Calculated properties

bare α-Al2O3(0001), surface Al atom (bonded to 3 O and H; 0.2 Å above the adsorbate-free surface's top heavy atom) beside reacted SiHMe3 (split into C2H7Si (on Al and O) and CH3 (on Al)), coverage 0.73 per nm²
functional: PBEsol ΔSCF on r²SCAN+rVV10 geometries
remark: its lab check passed, but had no case like this; other products may be lower
Al 2p3/2 CLS relative to the substrate component: 0.12 eV

bare, unpassivated (110) RuAl, surface Al atom (bonded to 6 Ru and 2 Al, and to Ta of the adsorbate; 0.3 Å below the adsorbate-free surface's top heavy atom) beside intact adsorbed TaCl5, coverage 1.00 per nm²
functional: r²SCAN ΔSCF on r²SCAN+rVV10 geometries
remark: its lab check passed, but had no case like this; at best metastable, as a reacted form is lower
Al 2p3/2 CLS relative to the substrate component: -0.30 eV
initial-state contribution to the substrate-referenced aluminum 2p3/2 binding-energy shift: -0.19 eV
Al 2p3/2 final-state shift vs. the substrate line: -0.11 eV

bare AlN(10-10), Al atom (in CH3AlCl; bonded to C and Cl, and to 2 N and Al of the surface) of reacted AlMe2Cl (split into CH3AlCl (on Al and N) and CH3 (on Al)), coverage 1.08 per nm²
functional: PBEsol ΔSCF on r²SCAN+rVV10 geometries
remark: its lab check passed, but had no case like this; other products may be lower
Al 2p3/2 CLS relative to the substrate component: 1.27 eV

bare NiAl(110), surface Al atom (bonded to 6 Ni and 4 Al, and to Br of the adsorbate; 0.1 Å above the adsorbate-free surface's top heavy atom; one of 2 alike) beside reacted SiBr4 (split into Br3Si (on Al and Ni) and Br (on Al and Ni)), coverage 1.08 per nm²
functional: RPBE ΔSCF on r²SCAN+rVV10 geometries
remark: its lab check passed, but had no case like this; other products may be lower
Al 2p3/2 CLS relative to the substrate component: 0.32 eV